First-principles data

crystal, symmetry, system, theory, remark, result
platinum disulfide, P-3m1, "2D sheet, layer count 3", PBEsol, doubtful: it includes the strain energy of another functional's geometry, energy of cleavage 0.10 J m-2
IrRhCu6, P-6m2, "neutral V_Cu (site 2 of 2), supercell size: 24 atoms", PBE, -, electronic density of states near the Fermi level (within about 0.4 eV) 0.836 states/eV per atom